Computed values

Within r2SCAN+rVV10, sodium trifluoroberyllate in P$\bar{1}$ is found to have a crystallographic density D$_x$ of 2.54 g/cm^3, a formation energy ΔE$_{cp}$ relative to the most competing phases of -11 meV atom⁻¹ and a cohesive energy per atom of 4.90 eV/atom.

KZn(SO₄)Cl in P1̄ was studied in r2SCAN meta-GGA, where its frequency of the highest optical mode at q = 0 neglecting LO–TO splitting equals 1241 cm⁻¹, its ν (strongest IR line) equals 1053 cm⁻¹, its relative contribution of the strongest band to the total infrared intensity equals 29 %, its IR intensity of the strongest mode equals 945 km/mol per formula unit and its total IR intensity per unit volume equals 20.35 km/mol per Å³.